First-principles data

LaMgGa6 [Pmm2] | r2SCAN meta-GGA | bare plasma frequency ωpl: 4.91 eV | rms Fermi velocity ⟨v_F²⟩^(1/2): 7.11 ×10⁵ m/s | electrical resistivity times electron MFP: 15.6 ×10⁻¹⁶ Ω m² | ħω_p,min: 4.79 eV | Drude plasma energy (maximum over directions): 5.05 eV | ρλ along the most favorable axis: 14.6 ×10⁻¹⁶ Ω m²